| Crystal | Symmetry | System | Functional | Remark | Result |
|---|---|---|---|---|---|
| SiH₂I₂ adsorbed on AlN(0001) with NH₂ on 3/4 of the top Al atoms and NH₃ on the remaining 1/4 | - | not dissociated, surface concentration 1.00E14 cm-2 | r2SCAN+rVV10 | the slab has an unscreened polarization field | adsorbate net charge from Bader analysis 0.02 e; change in vacuum level on adsorption -0.02 eV |
| gas-phase electron-impact dissociative ionization e + TaFCl₄ → TaCl₄⁺ + F + 2e | - | - | r2SCAN-D4//ωB97X-D3(BJ) | not checked against measurements | reaction threshold energy from thermochemistry at 0 K 12.53 eV |
| reaction Ta(CH3)* + H* → Ta* + CH4* on N-terminated ε-TaN(10-11) | - | - | harmonic transition-state theory on rev-vdW-DF2 | this method missed its lab check on barriers; the saddle is only one stage's, and another may be higher; DFT didn't follow the whole path | 200 °C forward rate constant per site at unit coverages, log10(k/s⁻¹) -4.2; 300 °C forward rate constant per site at unit coverages, log10(k/s⁻¹) -1.1; 400 °C forward rate constant per site at unit coverages, log10(k/s⁻¹) 1.2; log10(k_rev/s⁻¹) at 300 °C, per site at unit coverages 11.1 |
| gaseous Zr(NH2)2 | - | name: diamidozirconium | r2SCAN-D4//ωB97X-D3(BJ) | not checked against measurements | negative-ion vertical detachment energy 0.38 eV |
| reaction Ir(CH2CHCHCH2)Cp(g) + 121/12 O2(g) → Ir(s) + 9 CO2(g) + 10/3 H2(g) + 13/6 H2O(g) | - | - | rev-vdW-DF2 | this method missed its lab check, putting depositions too far uphill | reaction energy from total electronic energies -42.47 eV; thermodynamic driving force as ΔG of reaction at 200 °C, each gas at 1 bar -44.50 eV; thermodynamic driving force as ΔG of reaction at 300 °C, each gas at 1 bar -44.87 eV; thermodynamic driving force as ΔG of reaction at 400 °C, each gas at 1 bar -45.25 eV |
| SiO2 | P3121 | α-quartz structure, in shear on (01-11) along [2-1-10], other stresses relaxed | r2SCAN | the indices depend on the axes' setting, which may be turned 180° about c from the usual one | volumetric strain at a shear strain of 1.4% 0.0 %; volumetric strain at a shear strain of 3.5% 0.0 %; volumetric strain at a shear strain of 7% -0.1 %; volumetric strain at a shear strain of 10.5% -0.5 %; volumetric strain at a shear strain of 14% -1.2 %; volumetric strain at a shear strain of 17.5% -2.2 % |
| BEt3 adsorbed on bare Cu(111) | - | not dissociated, surface concentration 1.14E14 cm-2 | r2SCAN+rVV10 | - | E_def,surf 0.00 eV; distortion energy of the adsorbate, E_dist,ads 0.01 eV; adsorbate-surface interaction energy E_int at the adsorbed geometry -0.85 eV; E_c^nl contribution to E_ads -0.59 eV |
| orthorhombic NbRh | Pmma | (101) single crystal, transport along [010], fully diffuse surface scattering (p = 0) | PBEsol + a Boltzmann size-effect model | not checked against measurements; its bulk resistivity comes from a calculation that missed its lab check; the lattice has imaginary phonons at 295 K in one or more functionals | resistivity of a 5 nm wide square wire at 295 K 41.1 uOhm cm; resistivity of a 10 nm wide square wire at 295 K 36.3 uOhm cm; resistivity of a 20 nm wide square wire at 295 K 33.8 uOhm cm |